DFT results

r2SCAN+rVV10 gives the band of the antisymmetric C-H stretch of CH3 bonded to N (the higher in wavenumber of 2 such; 4 modes per cell) at the reacting site after the step O-SiMe3* + SiH(NMe2)3 → O-SiH(NMe2)2* + SiMe3(NMe2) (earlier: SiMe3(NMe2) binds at O-H and loses NMe2 as HNMe2) on (101) surface of α-cristobalite SiO<sub>2</sub> with 4.9 Q³ silanols/nm² (1.6 nm² surface cell) (remark: not checked against measurements; the product may have lower forms) an absolute IR intensity A per cell (E-field perpendicular to the surface) of 6.7 km/mol.